Simulation summary

| compound | space group | system | theory | remark | minimum H-B distance [Å] | minimum H-Ta distance [Å] | distance from H to the nearest ideal B lattice site [Å] |
|---|---|---|---|---|---|---|---|
| tantalum diboride (TaB2) | P6/mmm | interstitial hydrogen atom, most stable site, H next to 2 B and 3 Ta | DFT-r2SCAN | the real crystal is probably full of vacancies, unlike this ideal one | 1.78 | 1.82 | 1.65 |